DFT results

- m-ZrO2, complex of yttrium replacing zirconium and fluorine replacing oxygen, charge +1, spin 1/2, on the O site with 3 Zr at a mean 2.09 Å, about C1 symmetry, nucleus: O with 3 Zr at 2.05 to 2.18 Å, 2.82 Å from the atom with the most spin: r2SCAN on HSE06 geometries oxygen-17 quadrupole coupling constant (QCC) -1.27 MHz, Voronoi atomic spin population ρ 0.059 electrons